Simulation summary

When the (100) facet of orthorhombic ScTaB₂ [Pmn2₁, orthorhombic] (4.7 Å thin film) is calculated with PET-OMAD-S (machine-learned potential), the surface energy per unit area is 2.89 J m⁻².

When the (100) facet of tetragonal KLaTi₂O₆ [I4̄2m, tetragonal] (5.5 Å thin film) is calculated with DFT (PBEsol), the surface energy per unit area is 0.83 J m⁻².

When the (112̄0) facet of hexagonal LaAuGe [P6₃mc, hexagonal] (4.5 Å thin film) is calculated with DFT (PBEsol), the surface energy per unit area is 1.25 J m⁻².

We ran revPBE on the (001) facet of rock-salt VC [Fm3̄m, cubic] (14.4 Å thin film) (remark: doubtful: it includes the strain energy of another functional's geometry) and found that its surface energy per unit area is 0.97 J m⁻². Experimentally, VC (Fm-3m) has a mean surface energy of 1.35 J/m².

When the (001) facet of monoclinic Al₄GeO₈ [C2/m, monoclinic] (15.2 Å thin film) is calculated with DFT (PBE), the surface energy per unit area is 1.41 J m⁻².

We ran DFT (PBEsol) on the (001) surface of Cu [Fm-3m] (14.5 Å film) (remark: doubtful: it includes the strain energy of another functional's geometry) and found that its surface energy per unit area is 1.77 J m⁻². In the lab, Cu (fcc, Fm-3m) shows a mean surface energy of 1.7 J/m².

When the (010) facet of orthorhombic CdZnSSe [Pmc2₁, orthorhombic] (14.1 Å thin film) is calculated with DFT-LDA (remark: doubtful: it includes the strain energy of another functional's geometry), the surface energy per unit area is 0.52 J m⁻².

When the (100) surface of alpha-ZrSi [Pnma] (10.4 Å film) is calculated with optB88-vdW, the surface energy per unit area is 2.47 J m⁻².

When the (001) facet of monoclinic Pt₂GeSi [P2₁, monoclinic] (5.4 Å thin film) is calculated with r2SCAN+D3(BJ)-ATM+SOC (remark: doubtful: it includes the strain energy of another functional's geometry), the surface energy per unit area is 0.91 J m⁻².

We ran PET-OMat-S (machine-learned potential) on the (100) surface of Ruddlesden–Popper Cs2CdCl4 [I4/mmm] (13.4 Å film) and found that its surface energy per unit area is 0.14 J m⁻².

When the (101̄0) facet of trigonal NiCuSb₂ [P3̄m1, trigonal] (10.5 Å thin film) is calculated with DFT (PBEsol), the surface energy per unit area is 0.87 J m⁻².

We ran MACE-MPA-0 (machine-learned potential) on the (112̄0) facet of hexagonal Fe₂AsI [P6̄m2, hexagonal] (3.7 Å thin film) and found that its surface energy per unit area is 0.27 J m⁻².

When the (111) facet of cubic YPb₃ [Pm3̄m, cubic] (8.5 Å thin film) is calculated with DFT-LDA (remark: doubtful: it includes the strain energy of another functional's geometry), the surface energy per unit area is 0.57 J m⁻².

We ran r2SCAN meta-GGA on the (001) facet of monoclinic InGaAlN₃ [P2₁, monoclinic] (9.8 Å thin film) and found that its surface energy per unit area is 2.12 J m⁻².

We ran EAM (force field) on the (010) facet of monoclinic Cu₂Al₃ [C2/m, monoclinic] (8.7 Å thin film) and found that its surface energy per unit area is 1.39 J m⁻².

We ran PBE+D3 on the (112̄0) facet of trigonal Al₂PAs [P3m1, trigonal] (11.9 Å thin film) (remark: doubtful: it includes the strain energy of another functional's geometry) and found that its surface energy per unit area is 0.91 J m⁻².